Simulation summary

Calculations on a-Se₀.₄₅Ge₀.₃₄Te₀.₂₁ with r2SCAN with HSE06's shift (remark: a learned potential made the glass) yield a real part of the refractive index at 1550 nm of 3.047.

With r2SCAN, we obtain for a-Al₀.₃₂In₀.₂₇Zn₀.₂₆Sn₀.₁₅O₁.₄₅ (remark: a learned potential made the glass) an ε(0) of 13.2.

With r2SCAN+rVV10, we obtain for a-B₀.₆₂Al₀.₂₃Zr₀.₁₅O₁.₅₈ (remark: a learned potential made the glass) a volumetric mass density of 2.870 g/cm³, a Young's modulus of 68.8 GPa, a mean coordination of the cations of 3.93, an average bond length d_avg of 1.677 Å and a ΔEf of -2.85 eV per atom.

Calculations on amorphous Al74La26 oxide with r2SCAN (remark: a learned potential made the glass) yield an ε(0) of 13.5.

With r2SCAN+rVV10, we obtain for a-Sn₀.₇₅Si₀.₂₅Ox (remark: a learned potential made the glass) a volumetric mass density of 5.452 g/cm³, a Young's modulus of 97.9 GPa, a mean coordination of the cations of 5.32, an average bond length d_avg of 1.984 Å and a ΔEf of -1.98 eV per atom.

With r2SCAN+rVV10, we obtain for a-Hf₀.₇₅Lu₀.₂₅O₁.₈₈ (remark: a learned potential made the glass) a volumetric mass density of 9.401 g/cm³, a Young's modulus of 137 GPa, a mean coordination of the cations of 6.26, an average bond length d_avg of 2.132 Å and a ΔEf of -3.74 eV per atom.

Calculations on a-Al₀.₄₈Hf₀.₂₈Si₀.₂₄O₁.₇₆ with r2SCAN with HSE06's shift (remark: a learned potential made the glass) yield a computed optical gap E_opt from Tauc extrapolation of 6.16 eV and a real part of the refractive index at 633 nm of 1.747.

With r2SCAN+rVV10, we obtain for a-Al₀.₅₅Zr₀.₃₄Ba₀.₁₁O₁.₆₂ (remark: a learned potential made the glass) a volumetric mass density of 4.276 g/cm³, a Young's modulus of 113 GPa, a mean coordination of the cations of 5.51, an average bond length d_avg of 2.105 Å and a ΔEf of -3.39 eV per atom.

Calculations on amorphous Sn75Mg17Ga8 oxide with r2SCAN with HSE06's shift (remark: a learned potential made the glass) yield a real part of the refractive index at 633 nm of 2.010.

Calculations on a-SnInGaOx (Sn:In:Ga = 42:31:27) with r2SCAN (remark: a learned potential made the glass) yield an ε(0) of 14.1.

With r2SCAN with HSE06's shift, we obtain for a-Al₀.₅₈Si₀.₃₅Ba₀.₀₇O₁.₆₄ (remark: a learned potential made the glass) a computed optical gap E_opt from Tauc extrapolation of 6.09 eV and a real part of the refractive index at 633 nm of 1.604.

Calculations on amorphous La82Zr18 oxide with r2SCAN (remark: a learned potential made the glass) yield an ε(0) of 27.4.